tetragonal ZnLi₂O₂ (No. 115); a calculation of effective masses (r2SCAN on HSE06's structure, without spin-orbit coupling); smallest principal effective mass of holes: 1.61 m_0; mh* along the heaviest direction: 1.77 m_0; vertical energy spacing from the valence band edge to the next band below: 0.00 eV; minimum energy separation to the next conduction band for states near the CBM: 2.45 eV; minimum splitting between the top two valence bands near the VBM: 0.00 eV
CaAlTaO5 (C2/c); a calculation of effective masses (r2SCAN on HSE06's structure, without spin-orbit coupling); smallest principal effective mass of holes: 2.09 m_0; mh* along the heaviest direction: 7.74 m_0; vertical energy spacing from the valence band edge to the next band below: 0.35 eV; minimum energy separation to the next conduction band for states near the CBM: 0.08 eV; minimum splitting between the top two valence bands near the VBM: 0.11 eV